HSE06 predicts that Sn2GeO6 (space group P21/c) has a magnetic moment per atom of 0.00 Bohr magnetons per atom.
HSE06 predicts that MgCdGe2N4 (space group Pc) has a calculated Eg of 3.01 eV.
r2SCAN+rVV10 predicts that KNbSe2 (space group P63/mmc) has a heat of formation of -1.20 eV atom⁻¹.
r2SCAN+rVV10 gives a (10-10) slab of InNbO3 (space group R3m) a γ_surf of 0.57 J m-2.
HSE06 gives LiGaSe2 (lithium gallium diselenide) (space group P-4m2) a calculated min. direct gap of 2.38 eV. In experiments on LiGaSe2 (Pna21), the band gap is 3.65 eV (single crystal, 298 K).
r2SCAN predicts that the (20-3) surface of FePd6 (space group C2/m) has a γ_surf of 1.80 J m-2.
r2SCAN predicts that Ca2Pd5O12 (space group P-1) has a decomposition energy ΔEd (compound minus competing phases) of 44 meV atom⁻¹ and an atomization energy per atom of 4.18 eV atom⁻¹.
r2SCAN gives a (021) slab of Ba2LaReO6 (space group P-1) a r²SCAN adsorption energy E_ads of molecularly adsorbed H2 of -0.13 eV.